1. Y₄AuS₃ in Cmmm, orthorhombic: r²SCAN Y 4d partial density of states at the Fermi level per eV per Y atom 0.86, Au 5d partial density of states at the Fermi level per eV per Au atom 0.071, S 3p partial density of states at the Fermi level per eV per S atom 0.097
2. Co2GeF8 in P-1: r2SCAN+U bulk/shear modulus ratio 2.60, longitudinal elastic wave velocity (v_l) 5.16 km/s, transverse sound velocity 2.60 km/s, mean sound speed 2.92 km/s, characteristic Debye temperature Θ 384 K, glass limit of κ_lat 1.1 W/(m K)
3. KZnAs in P6̄m2, hexagonal: HSE06 computed lowest direct bandgap 1.24 eV, computed band gap with SOC 1.04 eV
4. CsLaCoO4 in P21/m: r2SCAN+U shifted to the HSE06 gap energy at which direct absorption first reaches 1 per micrometre 3.14 eV, computed onset–gap separation (E_onset − E_gap) 0.07 eV, energy at which direct absorption first reaches 10 per micrometre 3.57 eV, linear absorption coefficient (direct transitions, 589 nm) 0.00 per μm, η_max of an ideal 0.5 μm thick solar cell (direct transitions only) 3.3 %
5. YNbON2 in Pmc21: r²SCAN computed lowest direct bandgap 2.56 eV
6. C₁₂H₁₀Br₄ in P1̄, triclinic: r2SCAN+rVV10 shifted to the HSE06 gap energy at which direct absorption first reaches 1 per micrometre 4.57 eV, computed onset–gap separation (E_onset − E_gap) 0.10 eV, energy at which direct absorption first reaches 10 per micrometre 4.82 eV, linear absorption coefficient (direct transitions, 589 nm) 0.00 per μm, η_max of an ideal 0.5 μm thick solar cell (direct transitions only) 0.0 %
7. MnRh₄ in I4/m, tetragonal: r²SCAN d ln M/d ln V 0.76, bulk modulus under hydrostatic loading 229 GPa
8. Cs4USe4 in I-42m: r2SCAN+rVV10 opposite-spin valence band edge below the VBM 0.68 eV, CBM offset between the two spin channels 0.92 eV